Computed values

[r2SCAN] MgIn2Se4 [Fd-3m, cubic]: electronic dielectric permittivity ε_el (r2SCAN meta-GGA) = 6.81
[r2SCAN+rVV10] BaAg [Cmcm]: incompressibility = 25 GPa
[PBEsol] ZnAl31As31Po [R3m, rhombohedral]: crystallographic density D_x = 3.86 g/cm3, decomposition energy ΔE_d (compound minus competing phases) = 14 meV atom⁻¹
[r2SCAN+rVV10] Cs12(HF)(SH)6(SeH)4Te [Pm, monoclinic], (230) surface: surface energy σ = 0.26 J/m²
[r2SCAN] Nb4AlSb2 [I4/mcm, tetragonal], O interstitial (O_i): binding energy (BE) of one additional O atom = 2.12 eV, relaxation volume of one O interstitial = 10.8 Å^3, change in total magnetization of the cell upon insertion of one O atom = 0.00 μ_B
[r2SCANh] Mn11AuSe12 [C2/m, monoclinic]: cell volume per atom = 20.2 Å^3/atom
[rev-vdW-DF2] Rb2Zr2S3 [R-3m, rhombohedral]: enthalpy of formation = -1.35 eV/atom
[r2SCAN] (SF6)(F2) [C2/c, monoclinic]: enthalpy of formation = -1.50 eV/atom
[r2SCAN] Bi4MgO9 [P2/c]: crystallographic density D_x = 8.38 g/cm3, decomposition energy ΔE_d (compound minus competing phases) = 68 meV atom⁻¹, E_coh = 3.90 eV/atom
[r2SCAN+rVV10] RaTiO3 [R3m, rhombohedral]: incompressibility = 104 GPa
[r2SCAN] CaAl2SiO6 [P-1, triclinic]: cell volume per atom = 10.6 Å^3/atom
[r2SCAN] Rh3Al2 [I4/mmm]: enthalpy of formation = -0.89 eV/atom